Simulation summary

Within r2SCAN with semicore states, a Zn atom (bonded to 5 O at 1.94 to 2.15 Å) in amorphous InGaZnO_x (In/Ga/Zn molar ratio 2/3/1) (defect-free quenched configuration #1) (remark: such values missed their lab check; a learned potential made the glass) is found to have a ⁶⁷Zn C_Q of -15.3 MHz.
CCHCHCCHC(ads) on N-precovered Rh(111) with an N areal density of 4.0 × 10^14 cm⁻² (A = 1.01 nm²) was studied in optB88-vdW//rev-vdW-DF2 (remark: the same calculation in rev-vdW-DF2 missed its lab check on clean surfaces; the layer rearranges into a higher form than its reference, and a lower one may exist), where its formation energy referenced to gas-phase CH4 and H2 equals 7.22 eV and its change in adsorbate binding energy from the clean surface (positive = weakened, negative = strengthened) equals 0.84 eV.
The coherent twin boundary with (111) as the twin plane in CdTe (F-43m) (rotation-type twin, boundary-to-boundary separation 34 Å) was studied in HSE06 on r2SCAN geometries (remark: not checked against measurements; a shift away from the gap comes only from the repetition), where its calculated bandgap narrowing equals -0.004 eV, its ΔE_VBM (E_VBM minus that of the perfect crystal) equals 0.001 eV and its E_CBM − E_CBM(perfect crystal) equals 0.005 eV.
NbO(OH)2–ONbO(OH)2 + H2O (aqueous Nb–O cleavage, Nb2O5 cluster model) (pure-water hydrolysis, 3 explicit water molecules added) was studied in LC-ωPBE-D3(BJ)/SMD//B3LYP-D4 (remark: this method missed its lab check; the change with temperature is unreliable; the metal has fewer neighbors than in many solids, so may react far more easily than its film; the metal may hold too few waters; ωB97M-V's barriers on metals are below measured ones; forms with a further bridge, which can be much lower, were left out), where its common logarithm of the transition-state theory (TST) rate per bond per second in pure water at 80 °C equals 5.6 and its common logarithm of the transition-state theory (TST) rate per bond per second in pure water at 160 °C equals 5.5.
An O atom (bonded to 3 In and 1 Ga; 3.99 Å from the defect) at an O vacancy holding one H (charge +1; as H on metal; the missing O was bonded to 3 In and 1 Ga; nearest metals Ga at 1.9 Å, In at 2.2 Å, In at 2.4 Å, In at 2.5 Å and Ga at 3.4 Å) in amorphous InGaZnO_x (In/Ga/Zn molar ratio 2/1/2) was studied in r²SCAN (remark: such values missed their lab check; a learned potential made the glass), where its C_Q(¹⁷O) equals -4.52 MHz and its asymmetry parameter of the nuclear quadrupole interaction equals 0.41.
Within HISS + transition-state theory with a kT/h prefactor, a regular Si-Si bond site in the near-interface region of SiO2 on (001)-oriented Si0.75Ge0.25 pseudomorphically strained to Si (1.6 Å into the Si0.75Ge0.25 from interface 1, total charge 0, reaction: among the atoms of Si-Si + H2O, a step that breaks Si-Si and O-H and forms Si-O, Si-H and Si-O) (remark: one path at one site in one model; a more direct path may be much lower; not checked against measurements) is found to have a common logarithm of the forward rate coefficient in s⁻¹, with zero-point correction, at 125 °C of -19.8, a common logarithm of the forward rate coefficient in s⁻¹, with zero-point correction, at 400 °C of -6.2, a log10 k_−1 (k_−1 in s⁻¹, reverse step, ZPE-corrected) at 125 °C of -17.2 and a log10 k_−1 (k_−1 in s⁻¹, reverse step, ZPE-corrected) at 400 °C of -4.6.
the fcc Cu(111) / Zr-terminated P6/mmm Zr4Al3(10-10) junction (stacking from bottom to top, 15:3 coincidence cell, strain ≤ 2.5%, close-packed rows rotated by 16° from one crystal to the next) was studied in PBEsol + Landauer transport (remark: the same calculation in r2SCAN missed its lab check on sharp joins of pure metals; an idealized interface), where its RA equals 2.50 fΩ m², its mean electron reflectance for upward incidence from the lower Cu equals 78.9 %, its R̄ (incident from the upper Zr4Al3) equals 38.7 % and its area-normalized Landauer conductance equals 0.2350 ×10¹⁵ S/m².
The reaction O-Hf(C5H5)(NMe2)2* + O → O-Hf(C5H5)(NMe2)(NMeCH2)* + OH (hydrogen abstraction by a radical; following O-H* + HfCp(NMe2)3 → O-Hf(C5H5)(NMe2)2* + HNMe2; the grafted Hf is bonded to two O of the surface) on hydroxylated monoclinic HfO2(-111), with 2.3 terminal OH and 2.3 bridging OH per nm² (1.31 nm² cell) was studied in RPBE//r2SCAN+rVV10 (remark: not checked against measurements), where its E_rxn (separated products vs. separated reactants) equals -1.05 eV.
Within r²SCAN, an N dangling bond (backed by three Ga) with added H near the interface of Al2SiO5 on GaN(0001) (Al2SiO5/GaN interface 2, nitrogen-polar (000-1) orientation of the GaN, 1.2 Å into the GaN) (remark: one site in one model; a lower structure may be missing; not checked against measurements) is found to have a detachment energy of hydrogen as a free atom, with the charge state staying at +1 of 4.79 eV, a detachment energy of hydrogen as a free atom, with the charge state staying at 0 of 4.79 eV, a binding energy of H in the p-type limit (EF at the GaN VBM, free-atom reference, positive if bound) of 4.79 eV, a H binding energy relative to the gas-phase atom (positive when bound, EF midway between the VBM and CBM of GaN) of 4.75 eV and a H binding energy Eb (free-atom reference, positive if bound, EF at the GaN CBM) of 3.56 eV.
the wet-etch step in which aqueous F⁻ breaks the Si-Br bond of Si(SiH3)3-Br (a model cluster for silicon previously etched with a halogen) (microsolvated by 3 extra waters, 1 mol/L etchant, associative route) was studied in PBE0-D3(BJ)/SMD//B3LYP-D4 (remark: this method missed its lab check; the change with temperature is unreliable; rough, as its top isn't a saddle), where its base-10 logarithm of the per-bond Eyring rate in s⁻¹ at 80 °C and an etchant concentration of 1 mol L⁻¹ equals 3.2.
Within ωB97M-V//ωB97X-D3(BJ), the gas-phase dissociation IrH(CO)⁻ → IrH⁻ + CO (remark: not checked against measurements; includes a large, rough spin-orbit shift) is found to have a D(0 K) of 3.05 eV.
A Zn atom (bonded to 4 O; 3.88 Å from the defect) at an O vacancy holding two H (charge 0; as two H on metals; the missing O was bonded to 3 Ga; nearest metals Ga at 1.6 Å, Ga at 2.1 Å, Ga at 2.8 Å, Ga at 2.9 Å and Zn at 3.3 Å) in a-InGaZnO4 model prepared by cooling at 3 K/ps was studied in r²SCAN (remark: not checked against measurements; a learned potential made the glass; includes a lasting rearrangement of the glass; with the core hole its sign may differ), where its initial-state Zn 1s core-level binding energy shift relative to the Zn average in the defect-free film equals 0.08 eV and its initial-state zinc 1s core-electron binding energy minus that of the same atom without the defect equals -0.14 eV.
Ta(NH3)Cl3* decomposition to TaCl3* and NH3* over the N-terminated (10-11) facet of epsilon-TaN was studied in harmonic transition-state theory on rev-vdW-DF2 (remark: this method missed its lab check on barriers), where its decadic logarithm of the forward rate coefficient in s⁻¹ at 200 °C equals 3.2, its decadic logarithm of the forward rate coefficient in s⁻¹ at 300 °C equals 4.9, its decadic logarithm of the forward rate coefficient in s⁻¹ at 400 °C equals 6.1 and its log10 of the site-normalized backward rate constant in s⁻¹ at unit coverages, 300 °C equals 0.4.
Within r2SCAN + T-matrix and Boltzmann transport, Cu on B's site in cubic BAs (F-43m) (charge -2, no free-carrier scattering, 1e20 defects/cm³) (remark: this method missed its lab check on dopants that give free carriers) is found to have an average phonon-defect scattering rate at 1.5 THz due to the mass difference only of 0.12 ns⁻¹, an average phonon-defect scattering rate at 2 THz due to the mass difference only of 0.45 ns⁻¹, an average phonon-defect scattering rate at 3 THz due to the mass difference only of 3.7 ns⁻¹, an average phonon-defect scattering rate at 4 THz due to the mass difference only of 27 ns⁻¹, an average phonon-defect scattering rate at 6 THz due to the mass difference only of 20 ns⁻¹ and an average phonon-defect scattering rate at 8 THz due to the mass difference only of 11 ns⁻¹.
The reaction HfCp(NMe2)3 → C11H22HfN3* + H* (by C-H scission; HfCp(NMe2)3 = (cyclopentadienyl)tris(dimethylamido)hafnium) at a full inhibitor layer of C6H6 (bound by C6H6 → C6H5* + ½ H2; 2.7 per nm²) on W(110) (clean surface) (supercell area of 1.48 nm²) was studied in rev-vdW-DF2//r2SCAN+rVV10 (remark: not checked against measurements), where its TS energy relative to separated reactants equals 0.74 eV, its activation energy Ea referenced to the adsorbed state equals 1.53 eV and its increase in TS energy caused by the inhibitor, relative to the uninhibited surface, each at its best site equals 3.41 eV.
Mn on Zr's site in monoclinic ZrO2 (P21/c) was studied in r²SCAN, where its local magnetic moment on the Mn atom in charge state +1, within its PAW sphere equals 2.86 Bohr magnetons, its local magnetic moment on the Mn atom in charge state 0, within its PAW sphere equals 2.93 Bohr magnetons, its local magnetic moment on the Mn atom in charge state -1, within its PAW sphere equals 3.74 Bohr magnetons and its local magnetic moment on the Mn atom in charge state -2, within its PAW sphere equals 4.51 Bohr magnetons.